First-principles data

The (010) surface of MgNi5P2 in Immm (6.4 Å film) was studied in r2SCAN, where its work function Φ equals 4.2 eV. Within PBEsol, In5PAs4 (100) in Imm2 (8.5 Å slab) is found to have an electron affinity (EA) of 4.1 eV. Within LDA, B1 plutonium monotelluride (110) (6.5 Å slab) is found to have a near-Fermi-level density of states (DOS, window half-width ≈ 0.2 eV) of 4.802 states/eV per atom, a spin polarization near E_F of 95.96 % and a largest on-site spin moment of 5.374 Bohr magnetons. Within HSE06, Ag substituting for Rh (site 2 of 2) in HfRh6Sb in P4/mmm (1 in 24) is found to have a near-Fermi-level density of states (DOS, window half-width ≈ 0.4 eV) of 0.471 states/eV per atom. Within PBEsol, Bi substituting for Ge (4-fold site) in SnGe2Si3N8 in R3m (1 in 4) (remark: doubtful) is found to have a total spin moment m_s of the cell of 0.328 Bohr magnetons and a largest on-site spin moment of 0.087 Bohr magnetons. Within PBEsol, an oxygen-for-sulfur substitution in In2GeSTe2 in I4mm (sublattice concentration 1/5) is found to have a ΔE_sub of -0.9 eV. TiVMoCo (110) in F-43m (8.4 Å slab) was studied in PBEsol, where its work function Φ equals 4.6 eV. Within r2SCAN+D3(BJ), Cd2HgTe3 (010) in Cc (20.7 Å slab) is found to have a theoretical band-gap energy of 1.0 eV. Within HSE06, Fe12B5Si in Immm is found to have a near-Fermi-level density of states (DOS, window half-width ≈ 0.4 eV) of 0.278 states/eV per atom, a spin polarization near E_F of -21.56 % and a largest on-site spin moment of 2.933 Bohr magnetons. Ru substituting for Fe in L12 Ni3Fe in Pm-3m (1 in 8) was studied in r2SCAN+rVV10, where its near-Fermi-level density of states (DOS, window half-width ≈ 0.4 eV) equals 0.647 states/eV per atom, its spin polarization near E_F equals -55.43 %, its total spin moment m_s of the cell equals 41.59 Bohr magnetons and its largest on-site spin moment equals 3.234 Bohr magnetons. Within r2SCAN, Ti2TaW2Mo4 (001) in C2/m (6.7 Å slab) is found to have an avg. NN distance r_NN of 2.657 Å, a vertical distance between the film's topmost and bottommost nuclei of 4.466 Å and a smallest interatomic separation of 2.590 Å. Within WC, Ba3Au3In6SiGe2 in Fmm2 (remark: doubtful: it includes the strain energy of another functional's geometry) is found to have an E_f of -0.5 eV per atom. Within HSE06, Hg5Zn2Te7 in F222 is found to have a theoretical largest gap near E_F of 0.406 eV and a theoretical E_gap (HOMO-LUMO) of 0.406 eV. Within rev-vdW-DF2, a 2D form of SnZnSSe in R3m (2-layer) is found to have an avg. NN distance r_NN of 2.502 Å, a geometric thickness (center to center of the outermost atoms) of 12.87 Å and an average interlayer distance d of 7.979 Å. As measured, Al (fcc, Fm-3m) has a mean surface energy of 1.14 J/m². Within HSE06, hexagonal close-packed aluminum (10-11) (19.6 Å slab) (remark: doubtful: it includes the strain energy of another functional's geometry) is found to have a surface energy γ of 0.9 J/m^2. Pt4Ag (001) in C2/m (12.0 Å slab) was studied in r2SCAN, where its surface energy γ equals 2.1 J/m^2. Within r2SCAN, a chlorine-for-selenium substitution in Ba2TiS3Se in Immm (sublattice concentration 1/5) (remark: doubtful) is found to have a total spin moment m_s of the cell of 0.111 Bohr magnetons and a largest on-site spin moment of 0.028 Bohr magnetons. Within PBEsol, Mg6Ga5Al (001) in Immm (6.4 Å slab) (remark: doubtful) is found to have a near-Fermi-level density of states (DOS, window half-width ≈ 0.2 eV) of 0.390 states/eV per atom. VWAl (11-20) in P3m1 (8.7 Å slab) was studied in MS0 (remark: doubtful: it includes the strain energy of another functional's geometry), where its surface energy γ equals 2.7 J/m^2. americium oxychloride (100) in P4/nmm (5.9 Å slab) was studied in PBEsol, where its total magnetic moment per atom equals 2.0 Bohr magnetons per atom. CoPdAu2In in P3m1 was studied in OFR2, where its near-Fermi-level density of states (DOS, window half-width ≈ 0.4 eV) equals 0.536 states/eV per atom and its largest on-site spin moment equals 2.034 Bohr magnetons. A mercury-for-zinc substitution (site 6 of 8) in Zn8S5Te3 in P3m1 (sublattice concentration 1/32) was studied in HSE06, where its ΔE_sub equals 1.3 eV. The (111) surface of cesium hexabromouranate(IV) in Fm-3m (6.4 Å slab) was studied in PBEsol, where its largest on-site spin moment equals 2.086 Bohr magnetons. Sr2Pt2Al3GaSi2 in C2 was studied in PET-OMat-S (machine-learned potential), where its atomic volume equals 20 Å³ per atom.